DFT results

Formula, Space group, Method, Density [g/cm³], Energy above competing phases [meV/atom], Cohesive energy [eV/atom]
orthorhombic MnFeCl4, "P21212, orthorhombic", DFT-r2SCAN, 3.28, 13, 3.52